{"compound": "WMoS2Se2", "space_group": "P-6m2", "method": "optB86b-vdW", "remark": "doubtful", "harmonic mean of the directional hole effective masses [mₑ]": 0.844}
{"compound": "NbFeBi", "space_group": "F-43m", "system": "using the NbFeSb cell parameters", "method": "DFT (PBEsol)", "polycrystalline shear modulus in the Voigt-Reuss-Hill approximation [GPa]": 75.85, "VRH Young's modulus [GPa]": 203.6, "elastic modulus C11 [GPa]": 376.5, "elastic modulus C12 [GPa]": 133.3, "elastic modulus C44 [GPa]": 54.77}
{"compound": "PbSi7C4Ge4", "space_group": "P3m1", "system": "pressurized to 2.5 GPa", "method": "DFT (PBEsol)", "ΔV/V0 [%]": -2.562}
{"compound": "CoNiGeSi", "space_group": "Pm", "system": "-0.8% uniaxial strain parallel to [100]", "method": "DFT (PBE)", "computed energy band gap [eV]": 0.0}